First-principles data

CoPtAl2 (P21), +1.5% uniaxial strain along [100]; optB86b-vdW; net magnetic moment μ 0.14 Bohr magnetons per atom